gaseous Co(OMe), name: methoxocobalt
functional: B2GP-PLYP-D3(BJ)//ωB97X-D3(BJ)
remark: a ground state's spin is unsure
relative electronic energy of the quintet state (triplet = 0): -0.05 eV